Calculated properties

* tantalum mononitride (TaN) (space group Fm-3m), freestanding 0.22-nm-thick (100)-oriented thin film, conduction along [001] at 300 K, thickness of 1 atomic plane: DFT-r2SCAN (remark: not checked against measurements; magnetic here, unlike the bulk, perhaps spuriously) ballistic electrical conductance per unit transverse length 4.66 G₀/nm, Sharvin conductance per unit cross section GSh/A 1.64 ×10¹⁵ S/m², conductance per unit cross section relative to bulk in the ballistic limit 1.10, σ/σ_bulk in the constant relaxation time approximation with τ = τ_bulk 0.760, relative contribution of the majority spin channel to the total ballistic conductance 53 %
* hydroxylated monoclinic ZrO2(-111) surface (4.5 bridging OH/nm²), N atom (in C4H12N2Zr; bonded to 2 C and Zr, and to Zr of the surface) of the adsorbed product of the step O-H* + O-Zr(NMe2)3* → (O)2Zr(NMe2)2* + HNMe2 (earlier: Zr(NMe2)4 binds at O-H and loses NMe2 as HNMe2), adsorption density 0.75 nm⁻²: PBEsol ΔSCF on r²SCAN+rVV10 geometries (remark: not checked against measurements; the product may have lower forms) binding-energy shift of the N 1s photoelectron peak relative to the N site bonded to 2 C and Zr in the gas-phase TDMAZ precursor -0.30 eV
* gaseous Te(SiMe3)2, name: bis(trimethylsilyl)tellurium: G0W0@ωB97X-D3(BJ)//ωB97X-D3(BJ) (remark: not checked against measurements) electron binding energy of occupied level 8, numbered downward from the highest with degenerate levels taken together 14.3 eV, electron binding energy of occupied level 9, numbered downward from the highest with degenerate levels taken together 14.7 eV, electron binding energy of occupied level 10, numbered downward from the highest with degenerate levels taken together 15.1 eV, electron binding energy of occupied level 11, numbered downward from the highest with degenerate levels taken together 15.7 eV, electron binding energy of occupied level 12, numbered downward from the highest with degenerate levels taken together 18.7 eV, electron binding energy of occupied level 13, numbered downward from the highest with degenerate levels taken together 22.1 eV
* zinc(II) oxide (ZnO), sulfur-vacancy pair (S_O–V_Zn), most favourable atomic arrangement for each defect charge: DFT-HSE06 (remark: not checked against measurements) shift of the defect formation energy on -1.5% hydrostatic volume change, q = +1, Fermi level pinned at the valence band maximum 116 meV, shift of the defect formation energy on +1.5% hydrostatic volume change, q = +1, Fermi level pinned at the valence band maximum -143 meV, formation energy at -2% (001) biaxial strain relative to the unstrained crystal, charge state +1, Fermi level at the valence band maximum 171 meV, formation energy at +2% (001) biaxial strain relative to the unstrained crystal, charge state +1, Fermi level at the valence band maximum -282 meV, formation energy at -1% strain under [100] uniaxial stress relative to the unstrained crystal, charge state +1, energetically most favourable orientation, Fermi level at the valence band maximum 14 meV, formation energy at +1% strain under [100] uniaxial stress relative to the unstrained crystal, charge state +1, energetically most favourable orientation, Fermi level at the valence band maximum -43 meV
* nickel monosilicide (NiSi) (space group Pnma), vacancy-assisted iridium migration, Ir_Si + V_Si start, lowest-energy pair with Ir on the Ni site, axes b < a < c: DFT-r2SCAN (remark: this method missed its lab check) Q at fixed vacancy concentration 0.58 eV
* ligand dissociation AlH2(N(CH3)2)* → AlH2* + N(CH3)2* on the Al/Ru-terminated (110) facet of RuAl: harmonic transition-state theory on optB88-vdW//rev-vdW-DF2 (remark: the same calculation in rev-vdW-DF2 missed its lab check on barriers) log10 of the forward rate constant in s⁻¹ at 200 °C 0.7, log10 of the forward rate constant in s⁻¹ at 300 °C 2.5, log10 of the forward rate constant in s⁻¹ at 400 °C 3.8, log10 of the reverse rate constant in s⁻¹ at 300 °C, per site at unit coverages 11.0, log10 of the reactive sticking probability at 300 °C 0.0
* diamond cubic Si (space group Fd-3m), Ge on Si's site next to interstitial N, net spin 1 μB at charge 0 and 0 μB at charge -1, in a metastable form at charge -1: HISS (remark: such values missed their lab check) reorganization energy in charge state 0, from the optimized geometry of charge state -1 0.30 eV, Huang–Rhys S of the final charge state 0 after a vertical transition at the geometry of charge state -1 14, 1D effective phonon energy ħΩ, charge 0, 0/-1 CCD 21 meV, reorganization energy in charge state -1, from the optimized geometry of charge state 0 0.17 eV, Huang–Rhys S of the final charge state -1 after a vertical transition at the geometry of charge state 0 9.8, 1D effective phonon energy ħΩ, charge -1, 0/-1 CCD 17 meV
* breakdown of (CH3)2NNH2* into N(CH3)2* and NH2* on an Ru(0001) surface carrying a preadsorbed F layer of 11.8 atoms per nm², in-plane cell area 1.02 nm²: harmonic transition-state theory on RPBE//rev-vdW-DF2 (remark: the barrier may be too high, as the path starts above the reactants' lowest state; may be too fast, as any rise to the separated fragments isn't counted) log10 of the forward rate constant in s⁻¹ at 200 °C -14.8, log10 of the forward rate constant in s⁻¹ at 300 °C -10.1, log10 of the forward rate constant in s⁻¹ at 400 °C -6.8